Calculated properties

With HSE06, we obtain for orthorhombic ordered Ga$_{0.5}$Al$_{0.5}$Sb (Pmn2$_{1}$) a calculated minimum direct band gap of 1.056 eV and a m$_{h}$* (harmonic average over directions) of 0.167 m_e.

Calculations on Te incorporated on the Sb sublattice (site 2 of 4) in triclinic Al1 As2 In5 Sb4 (P1) (substitution level 1/12) with LDA (remark: doubtful: it includes the strain energy of another functional's geometry) yield a substitution energy of -0.17 eV.

Calculations on a film, in (001) orientation, of Au2 Cu3 (approx. thickness 15 Å, Ag instead of the outermost Au) with r²SCAN yield a mean density of states in a window of roughly ±0.2 eV centred on E$_{F}$ of 0.311 states/eV per atom.

With HSE06, we obtain for tetragonal Al2 Au1 Ba1 Ge1 (I4mm) a calculated electronic band gap of 0.00 eV.

With r²SCAN, we obtain for the (100) orthorhombic O4 V1 W1 surface (Pmn2$_{1}$) (slab thickness = 7.0 Å) a mean density of states in a window of roughly ±0.2 eV centred on E$_{F}$ of 0.248 states/eV per atom, a spin polarization near E$_{F}$ of 92.12 % and a maximum local spin moment of 1.709 μB.

With PET-OMat-S (machine-learned potential), we obtain for orthorhombic Al1 Cu7 Pd2 Sn2 (Imm2) a polycrystalline transverse sound velocity of 1.835 km/s and a Debye temperature from elastic constants of 254.2 K.

With LDA, we obtain for the (100) surface of FeRh2Ge (I4/mmm) (7.9 Å film) (remark: doubtful: it includes the strain energy of another functional's geometry) an E$_{surf}$ of 2.29 J/m2.

With r²SCAN, we obtain for the (100) surface of BaPd2Sb2 (P4/nmm) (9.4 Å film) a work function φ of 3.78 eV.